Computed values

Compound  Symmetry  Method  Remark  Formation energy from the elements [eV/atom]
Ca₂Mg₃Pd  R-3m  r2SCAN  -  -0.3
SrGeN₂  I-42d  PET-OMat-S (machine-learned potential)  -  -0.6
Cd5BeS3Te3  Cm  rSCAN  doubtful: it includes the strain energy of another functional's geometry  -0.7
Mg₆La₂Ge₃  P-62m  LDA+SOC  doubtful: it includes the strain energy of another functional's geometry  -0.4